DFT results

the (110) NiO$_2$F surface [No. 20] (11.9 Å film) was studied in MS-PBEl (remark: doubtful), where its E$_{vac}$ − E$_F$ equals 6.30 eV.

Within HSE06 hybrid DFT, a (100) slab of SrPd$_2$Sb$_2$ (about 14 Å thick) is found to have an E$_{vac}$ − E$_F$ of 4.15 eV.